DFT results

Q: What does r²SCAN+rVV10 give for a gain peak (mostly the O-H stretch of OH bonded to two Al) in the infrared difference spectrum (after less before, reacting groups only, field normal to the surface, 20 cm-1 line width) of the step O-H* + O-Hf(OH)3* → (O)2Hf(OH)2* + H2O (earlier: HfCl4 binds at O-H and loses Cl as HCl, then H2O replaces the grafted group's Cl with OH, releasing HCl (three times)) on hydroxylated α-Al$_{2}$O$_{3}$(0001) surface with 15.3 bridging OH groups per nm² (computational cell 1.4 nm² in area) (remark: such values missed their lab check in r2SCAN+rVV10; the product may have lower forms)?
A: The ω$_{harm}$ is 3796 cm^-1.

Task: estimate the HSE06-D3(BJ)//r²SCAN+rVV10 result for the reaction O-Co(iPr-amd)* + H2O + H2O → O-Co(OH)* + HiPr-amd + H2O (co-reactant's ligand exchange; following O-H* + Co(iPr-amd)2 → O-Co(iPr-amd)* + HiPr-amd; the grafted Co is bonded to one O and one OH of the surface; iPr-amd = N,N'-diisopropylacetamidinato) on α-cristobalite SiO$_{2}$(101) terminated by 4.9 non-geminal single silanol groups per nm² (slab model with a 1.63 nm² lateral cell) (remark: not checked against measurements; the reference surface isn't in its lowest form; the reference surface relaxed to a lower form).
Answer: pre-reaction co-adsorption energy of both molecules, negative for binding -1.27 eV, reaction energy ΔE, separated reactants → separated products 1.05 eV, pre-desorption reaction energy, from separated reactants to adsorbed products -1.30 eV and energy required to desorb both gaseous products 2.35 eV

Task: estimate the PBEsol ΔSCF on r²SCAN+rVV10 geometries result for an F atom (bonded to 3 Pd of the surface) of reacted NF3 (split into F2N (on Pd) and F (on Pd)) on clean Pd(111) (θ = 0.95 nm⁻²) (remark: not checked against measurements; other products may be lower).
Answer: F 1s BE shift (after adding the work function of the surface without adsorbates, reference: F attached to N in NF$_{3}$ vapor) -7.22 eV

Q: What does B2GP-PLYP-D3(BJ)//ωB97X-D3(BJ) give for the gas-phase dissociation In(NH2)(NHtBu)2 → In(NH2)(NHtBu) + NHtBu (remark: not checked against measurements)?
A: The energy required to break the bond at T = 0 K is 2.83 eV.

Q: What does a collision-limit estimate on ωB97M-V//PBE0-D3(BJ) give for the gas-phase reaction Co(Me-amd)2 → Co(Me-amd) + Me-amd (Me-amd: N,N'-dimethylacetamidinato) (remark: not checked against measurements; a ground state's spin is unsure)?
A: The log10 of the upper-bound first-order rate constant (s⁻¹) in the high-pressure limit at 200 °C is -23.7, the log10 of the upper-bound first-order rate constant (s⁻¹) in the high-pressure limit at 300 °C is -16.0 and the log10 of the upper-bound first-order rate constant (s⁻¹) in the high-pressure limit at 400 °C is -10.6.

Q: What does r²SCAN+rVV10 give for a heterobilayer of ZrSSe over SnSe$_{2}$, stacked AbC BaC, with atomic planes S, Zr, Se from the bottom up in the upper layer (stacking sequence read from the bottom up, capital letters denote anions, lattice-matched by strain) (remark: not checked against measurements)?
A: The top of the valence band at 0.24 of the distance from Γ to M referred to the vacuum level above is -6.345 eV, the fraction of the VBM state localized on layer 1 from the bottom is 99 %, the fraction of the VBM state localized on layer 2 from the bottom is 1 %, the vacuum-aligned CBM at M (top-side vacuum reference) is -5.303 eV, the contribution of layer 1 from the bottom to the conduction band minimum is 94 % and the contribution of layer 2 from the bottom to the conduction band minimum is 6 %.

Task: estimate the transition-state theory with Eckart tunneling on PBE0-D3(BJ)//ωB97X-D3(BJ) result for the gas-phase protolysis Ru(Me-amd)2(CO)2 + HCOOH → Ru(Me-amd)(HCOO)(CO)2 + HMe-amd (HMe-amd: N,N'-dimethylacetamidine, Me-amd: N,N'-dimethylacetamidinate) (remark: the same calculation in ωB97M-V missed its lab check on rates).
Answer: log₁₀ of the rate coefficient in cm³ molecule⁻¹ s⁻¹ at 100 °C in the high-pressure limit -17.8, log₁₀ of the rate coefficient in cm³ molecule⁻¹ s⁻¹ at 200 °C in the high-pressure limit -17.2, log₁₀ of the rate coefficient in cm³ molecule⁻¹ s⁻¹ at 300 °C in the high-pressure limit -16.9 and log₁₀ of the rate coefficient in cm³ molecule⁻¹ s⁻¹ at 400 °C in the high-pressure limit -16.6

Task: estimate the HSE06 on r²SCAN geometries result for an O atom (bonded to 3 In and 1 Ga; 3.39 Å from the defect) at an O vacancy (charge 0; the missing O was bonded to 1 In and 2 Ga; nearest metals In at 1.6 Å, Ga at 1.7 Å, Ga at 2.2 Å, Zn at 3.4 Å and Zn at 3.5 Å) in In-Ga-Zn oxide (amorphous, 2:1:1 metal atomic ratio) (remark: such values missed their lab check; a learned potential made the glass).
Answer: oxygen-17 quadrupolar coupling C_Q 3.95 MHz

Task: estimate the DD-RSH-CAM result for a substitutional Fe impurity at the La site in hexagonal lanthana [P$\bar{3}$m1] (remark: a further charge may be stable; this method missed its lab check).
Answer: upper limit of the stable charge-state range 3 e and lower end of the stable charge-state range -3 e

Task: estimate the HSE06+D3(BJ) result for near-interface V_O, amorphous SiO$_{2}$ on 1L MoS$_{2}$ (site in the amorphous SiO$_{2}$ film, 7.5 Å off interface 1, CN = 2 (Si)) (remark: one site in one model; a metastable level; includes a wider rearrangement of the stack; not converged with the cell's size; this method missed its lab check; includes rebonding).
Answer: mass-weighted structural difference between the equilibrium geometries in charge states +2 and +1 17.5 amu^½ Å

Q: What does HSE06 give for a Si atom (bonded to 3 N at 1.70 to 1.75 Å; 0.0 Å from the defect's centre; 5.1 Å into the amorphous Si3N4 from the interface at the N face (000-1) of Al0.25Ga0.75N) at a Si dangling bond (backed by three N) (charge 0; spin moment 1 μB; 5.1 Å into the amorphous Si3N4 from the interface at the N face (000-1) of Al0.25Ga0.75N) in a stack of Si$_{3}$N$_{4}$/Al$_{0.25}$Ga$_{0.75}$N (polar faces) (remark: one small model of the interface)?
A: The net charge on Si from ground-state IAO population analysis is 1.09 e.

Q: What does DD-r²SCAN give for Sb on Sn's site next to a vacancy of Sn in rutile SnO2 [P42/mnm] (in its lowest form at each charge) (remark: the supercell may bias an open shell's anisotropy; not checked against measurements)?
A: The ∂E^f/∂ε$_{biax}$, (001) plane, tensile ε > 0, q = -2, E$_{F}$ = VBM is -129 meV/%, the lowest slope of formation energy vs. tensile strain among defect orientations, uniaxial stress along [100], charge -2, Fermi level at the valence band maximum is -35 meV/% and the max ∂E$_{form}$/∂ε for [100] uniaxial stress, tension positive, maximum taken over orientations, charge state q = -2, ε$_{F}$ = VBM is -16 meV/%.

Q: What does r2SCAN give for an In atom (with a share of the trapped electrons; neighbours O at 2.09, 2.17, 2.18 and 2.25 Å; nearest metal In at 3.02 Å; 2.69 Å from the defect) at interstitial H (charge -1; as a hydroxyl; nearest metals Ga at 2.3 Å, In at 2.6 Å, In at 2.7 Å, Ga at 2.7 Å and Ga at 2.7 Å) in amorphous In-Ga-O with In:Ga = 1:1 (remark: a learned potential made the glass; metals trap two of the electrons, and in HSE06 such forms are almost never as stable as charge +1; includes a lasting rearrangement of the glass)?
A: The Δn$_{s}$ in the atomic sphere relative to the same atom without the defect is 0.09.

Q: What does r²SCAN+rVV10 give for 4-atom Fe nucleus on a Rh(111) substrate (most stable structure located, not reacted with the substrate) (remark: this method missed its lab check; the slab's magnetism may be an artefact)?
A: The per-atom dissociation energy of the supported cluster into isolated adatoms is 0.22 eV, the ΔE for detaching one adatom to infinite separation on the surface is 0.37 eV, the E$_{f}$/atom, referenced to the bulk metal is 0.39 eV, the binding energy per atom relative to free atoms (positive = bound) is 4.49 eV and the energy to split into supported clusters of 2 and 2 atoms is 0.60 eV.

Q: What does PBEsol give for Hf$_{0.5}$Zr$_{0.5}$O$_{2}$ (polar orthorhombic Pca2₁) doped with Mg on 6.25% of the cation sublattice and charge-balanced by vacancies on 3.12% of O sites (ε = 0% (biaxial), (111) film, Hf$_{15}$Zr$_{15}$Mg$_{2}$O$_{62}$ SQS supercell, uniform P reversal, spacer and polar layers trading places) (remark: not checked against measurements)?
A: The ferroelectric switching energy barrier is 50.8 meV per formula unit, the energy offset of the reversed-polarization state from the starting state, without dopant migration is 38.9 meV per formula unit and the spontaneous polarization P$_{s}$ (half the switched charge along c) is 45.6 μC/cm2.

Task: estimate the PBEsol (partly with r²SCAN force constants) + T-matrix and Boltzmann transport result for interstitial Co in 3C-silicon carbide [F$\bar{4}$3m] (charge -1, defect conc. 1E20 cm-3, w/o free-carrier scattering) (remark: the same calculation in r2SCAN missed its lab check on dopants that give free carriers; the defect's scattering is probably a little low; may not be converged in the phonon mesh).
Answer: lattice thermal conductivity suppression (1 − κ$_{L}$/κ$_{L}$,0) at 300 K 56 % and additional thermal resistivity at 300 K 2.7 m K/kW